Calculated properties

Task: estimate the r2SCAN result for TiCoCuGa [F4̄3m] (at a pressure of 4 GPa).
Answer: cell volume per atom 12.4 Å³ per atom